DFT results

A 2D slab of h-boron nitride (P6_3/mmc, no. 194) (5-layer) was studied in HSE06, where its calculated band gap Eg equals 5.6 eV. Experimentally, BN (hexagonal, P63/mmc) has a band gap of 5.9 eV (monolayer, 298 K, approximate value).

InGaAsSb (P4mm, no. 99) was studied in HISS, where its calculated band gap Eg equals 0.0 eV.

Within optB88-vdW, a sheet of CaTlSCl (R3m) (3 layers) is found to have a calculated band gap Eg of 0.0 eV.

Within HISS, Mg2GeSiO6 (P2_1/c, no. 14) is found to have a calculated band gap Eg of 7.5 eV.